- elementary step CHCHO* + * → C2H2* + O* on Ru(10-15): harmonic transition-state theory on RPBE//rev-vdW-DF2 log10(k_f/s⁻¹) at 200 °C 6.6, log10(k_f/s⁻¹) at 300 °C 7.7, log10(k_f/s⁻¹) at 400 °C 8.5, log10 of the backward rate constant in site⁻¹ s⁻¹ at 300 °C and unit coverages -3.2
- elementary step SiH2Cl2* + * → SiHCl2* + H* on Mo(110): harmonic transition-state theory on r²SCAN+rVV10//rev-vdW-DF2 (remark: the same calculation in rev-vdW-DF2 missed its lab check on barriers; it probably has a faster way to split; further bonds break past the saddle) log10(k_f/s⁻¹) at 200 °C 12.9, log10(k_f/s⁻¹) at 300 °C 12.9, log10(k_f/s⁻¹) at 400 °C 13.0, log10 of the backward rate constant in site⁻¹ s⁻¹ at 300 °C and unit coverages 10.5, log10 of the probability of reaction per surface impingement from the gas at 300 °C 0.0